Calculated properties

Ba2B5O9Cl (space group Pnn2) by r2SCAN meta-GGA -> energy above hull 0.0 meV/atom, cohesive energy 6.51 eV/atom, density 3.73 g/cm³; vs measured: Ba2B5O9Cl (Pnn2): density = 3.75 g/cm³ (Eu-doped)
VNiPd2 (space group I4/mmm) by r2SCAN meta-GGA -> log moment slope with log volume 4.08, hydrostatic bulk modulus 192 GPa
YSc2Rh4Zn (space group R-3m) by r2SCAN meta-GGA -> field gradient Vzz (Zn) -1.16 ×10²¹ V/m², field gradient's asymmetry (Zn) 0.00, quadrupole coupling size (Zn) 3.44 MHz, highest NQR line (Zn) 1.03 MHz
PbZr3O8 (space group I-42m) by r2SCAN meta-GGA -> bulk modulus 178 GPa